Simulation summary

polar o-phase (Pca21) HfO2 containing uncompensated O vacancies at a site concentration of 1.56%, (001) film at +2% biaxial strain, Hf32O63 cell, uniform polarization reversal with the polar and spacer layers swapping roles | HSE06 on r2SCAN+rVV10 geometries | computed band gap (at the transition state): 2.6 eV
(2×1)-reconstructed Si(100) carrying one H on every dimer atom, etch step (*O)2(*SiH)SiF + HF(g) → (*O)2SiF2 + *SiH2 (HF breaking the Si-Si dimer bond; O inserted in two of its back bonds), lateral cell area of 1.18 nm² | HSE06-D3(BJ)//r2SCAN+rVV10 (remark: not checked against measurements) | adsorption energy E_ads prior to reaction, with negative values for exothermic adsorption: -0.24 eV | energy of reaction, separated reactants to product: -1.78 eV
hydrolysis of the Si–Br bond in SiH2(SiH3)–Br (a cluster model of halogen-etched silicon) in aqueous solution, 3 additional explicit water molecules, pure water, associative mechanism | r2SCAN-D4/SMD//B3LYP-D4 (remark: this method missed its lab check; the change with temperature is unreliable; rough, as its top isn't a saddle) | lg(k/s⁻¹) per bond from Eyring theory in pure H2O at 80 °C: 8.2 | lg(k/s⁻¹) per bond from Eyring theory in pure H2O at 160 °C: 7.8
interstitial H in amorphous Ga-Zn oxide (Ga:Zn = 1:1), mean over 3 sites with 1 Ga around the site | DFT-HSE06 (remark: a learned potential made the glass; not checked against measurements; in r2SCAN it would probably ionise first at some sites; a larger cell would probably lower r2SCAN's barrier at some sites) | lowest activation energy for one-step transfer of H from metal to oxygen forming OH, charge -1: 0.99 eV
amorphous form of InGaZnO4, H atom (neighbours Zn at 1.72 Å (which has 4 O), In at 1.94 Å (5 O); nearest O at 2.50 and 2.52 Å) at an O vacancy holding one H (charge +1; as H on metal; the missing O was bonded to 3 In and 1 Zn; nearest metals Zn at 2.1 Å, In at 2.1 Å, In at 2.6 Å, In at 2.8 Å and Ga at 3.0 Å) | DFT-r2SCAN (remark: such values missed their lab check, which had only other elements; a learned potential made the glass; the structure isn't a minimum in HSE06; the sign means little, as η is near 1) | ²H QCC (C_Q): 0.036 MHz | quadrupolar asymmetry parameter η_Q: 0.95
zinc blende Al0.75Sc0.25N with P on 8.33% of the anion sites, unstressed, disorder represented by a single Al36Sc12P4N44 quasirandom cell | HSE06 on r2SCAN+rVV10 geometries (remark: not checked against measurements) | valence band top measured from that of the wurtzite phase, using anion alignment: 0.05 eV | CBM relative to wurtzite CBM (aligned at the anions): -0.09 eV
monoclinic hafnium oxide [P21/c], Rh-on-Hf substitution (RhHf), ground-state configuration in each charge state | DFT-r2SCAN (remark: the spin is unsure; not checked against measurements) | relaxation volume for q = +1, E_F at the VBM: -3.3 Å3 | ΔV_rel (q = +1, E_F = E_C): -2.5 Å3
pristine Cu(111), reaction [C6H5N]H* + RuO4 → [C6H5N]ORuO2(OH)* at a full inhibitor layer of aniline (bound by aniline → C6H6N* + ½ H2; 5.4 per nm²), less one molecule per cell,, 1.48 nm² supercell, gas pressure 10 Pa | transition-state theory on rev-vdW-DF2//r2SCAN+rVV10 (remark: not checked against measurements; the adsorbed precursor is ionized, so this holds only at about one per cell; with estimated vibrations) | log10[k(250 °C)/s⁻¹] for the adsorbed precursor state reacting: 4.4
adsorbed CH3CH2CH2CH3 on Al/Rh-terminated RhAl(110) | detailed balance with unit sticking on r2SCAN+rVV10//rev-vdW-DF2 (remark: the same calculation in rev-vdW-DF2 missed its lab check on binding energies) | log10 of the desorption rate constant in s⁻¹ at 200 °C: 9.5 | log10 of the desorption rate constant in s⁻¹ at 300 °C: 10.6 | log10 of the desorption rate constant in s⁻¹ at 400 °C: 11.3
one chlorine atom introduced into the amorphous Ti37Al27C36 structure, averaged over supercells, no ZPE correction | RPBE on rescaled r2SCAN geometries (remark: not checked against measurements; a site's energy may be too low, if the glass itself settled; a most stable site has a host atom moved to another place, and a lower one may have been missed; for H in metallic glasses such barriers are mostly above the measured ones; a learned potential made the glass) | activation energy of the diffusion coefficient: 2.23 eV
isolated Cu adatom on a pseudomorphic W monolayer on Mo(110) | transition-state theory on PBEsol with r2SCAN+rVV10's prefactor (remark: not checked against measurements; the added element's arrangement is assumed) | per-path rate constant for hopping in the lowest-barrier direction at 25 °C: 2.3e+06 s⁻¹ | per-path rate constant for hopping in the lowest-barrier direction at 100 °C: 3.1e+07 s⁻¹ | per-path rate constant for hopping in the lowest-barrier direction at 250 °C: 6.3e+08 s⁻¹ | per-path rate constant for hopping in the lowest-barrier direction at 400 °C: 3.3e+09 s⁻¹
gas-phase ion-pair dissociation e⁻ + MnBr(CO)2 → Mn(CO)2⁺ + Br⁻ + e⁻ | CCSD(T)//ωB97X-D3(BJ) (remark: not checked against measurements) | thermochemical threshold E_th(0 K): 6.98 eV
a C dangling bond (backed by three Si) near the interface of Al2O3 on 4H-SiC(0001), 1.0 Å into the 4H-SiC from interface 2, the C face, (000-1), of 4H-SiC against Al2O3, total charge +1, reaction: among the atoms of C-H + H in a bond of the channel, a step that breaks C-Si, C-H and Si-H and forms C-H, C-Si and O-Al | r2SCAN + harmonic transition-state theory (remark: one path at one site in one model; a more direct path may be much lower; only H's modes are counted; no tunnelling; the same calculation in HSE06 missed its lab check) | forward kinetic isotope effect, k_H/k_D, at 125 °C: 2.9 | forward kinetic isotope effect, k_H/k_D, at 400 °C: 2.0 | KIE (k_H/k_D) of the reverse reaction at 125 °C: 2.8 | KIE (k_H/k_D) of the reverse reaction at 400 °C: 2.0
beta-Ga2O3 [C2/m], C on O's site, charge 0, at a 3-fold site of O, Cs symmetry | DFT-r2SCAN | length of the defect's C-O bond: 1.621 Å | total spin moment m_spin: 0 μ_B
amorphous In-Ga-Zn-O (In:Ga:Zn = 1:3:2), O atom (bonded to 1 In and 2 Ga; 3.23 Å from the defect) at interstitial H (charge +1; as a hydroxyl; nearest metals Ga at 2.4 Å, Ga at 2.5 Å, Ga at 2.5 Å, Ga at 2.7 Å and In at 3.2 Å) | DFT-r2SCAN (remark: not checked against measurements; a learned potential made the glass; without the cell's charged background, about 0.2 eV higher per unit of positive charge; with the core hole its sign may differ) | initial-state contribution to the O 1s binding energy shift from the average over O atoms in the defect-free film: 0.27 eV | initial-state contribution to the O 1s binding energy shift, referenced to the same atom with no defect present: 0.22 eV
amorphous In-Ga-Zn-O (In:Ga:Zn = 3:2:1), O atom (bonded to 1 In, 1 Ga and 2 Zn at 1.79 to 2.26 Å), undefected host, quenched structure no. 1 | HSE06 on r2SCAN geometries (remark: such values missed their lab check; a learned potential made the glass; the sign means little, as η is near 1) | ¹⁷O quadrupole coupling C_Q (eQV_zz/h): -2.58 MHz